Computed values

r2SCAN meta-GGA gives La₄SrSe₅ [No. 139] a theoretical band gap of 0.00 eV.
DFT (PBEsol) gives Cu₂Ir₈SrBa₃Sb₆ [No. 42] a theoretical band gap of 0.00 eV.